Calculated properties

r²SCAN+D4 gives tetragonal BiSbOS2 in No. 129 (remark: with spin-orbit coupling) an E_compound − E_competing phases of 60 meV/atom.
r²SCAN predicts that triclinic Zn7IrO16 in No. 1 (remark: with spin-orbit coupling) has an E_compound − E_competing phases of 273 meV/atom.